At the LDA level, monoclinic In2SSe2 in #8 (remark: doubtful: it includes the strain energy of another functional's geometry) shows a formation energy of -0.50 eV per atom.
According to PET-OMat-S (machine-learned potential), orthorhombic Zn5Zr in #65 has a formation energy of -0.18 eV per atom.
According to vdW-DF3-opt2, tetragonal Ru2Ti3W in #123 has a formation energy of -0.51 eV per atom.
According to WC, cubic BCGa2Ti6 in #225 has a formation energy of -0.58 eV per atom.
According to AM05, monoclinic Ba2CaSnTe4 in #10 has a formation energy of -1.32 eV per atom.
At the HSE06 level, monoclinic As2PdPtSr2 in #7 shows a formation energy of -1.13 eV per atom.
At the PBEsol+D3 level, monoclinic CdMgTe3Zn in #9 shows a formation energy of -0.42 eV per atom.
At the LDA level, cubic CuPtWZn in #216 (remark: doubtful: it includes the strain energy of another functional's geometry) shows a formation energy of 0.13 eV per atom.
According to r²SCAN, tetragonal CuGe2LaRh in #119 has a formation energy of -0.71 eV per atom.
At the r²SCAN+rVV10 level, monoclinic Cu2S3Si shows a formation energy of -0.61 eV per atom.
At the N12 level, rhombohedral AgBa2Cd3 in #166 shows a formation energy of -0.20 eV per atom.
At the SevenNet-l3i5 (machine-learned potential) level, cubic AuGaSn in #216 shows a formation energy of -0.16 eV per atom.